[r2SCAN meta-GGA] ZnIr2S4 in Fd-3m: D_calc = 7.687 g cm⁻³, mean distance to the closest neighbouring atom = 2.377 Å, lattice parameter a = 9.996 Å, mean distance d_avg of the 4 nearest atoms from the S site = 2.379 Å
[PET-OMat-S (machine-learned potential)] CaAgIn in I4/mmm: bulk modulus = 41 GPa
[TM] Cu3Sn in I4/mmm: heat of formation = -0.04 eV atom⁻¹; vs experiment: Cu3Sn (phase not stated): formation enthalpy = -30.1 kJ/mol, or -0.0781 eV/atom
[CHGNet 0.3.0 (machine-learned potential)] FeSi-type PtAl: volume = 14.9 Å3/atom